Computed values

When Cs2KOI (space group P4/mmm) is calculated with DFT-PBEsol (remark: doubtful: the cell and its end members may not have kept one structure), the mixing enthalpy with respect to Pm-3m K<sub>3</sub>OI and Pm-3m Cs<sub>3</sub>OI is 8.543 meV atom⁻¹.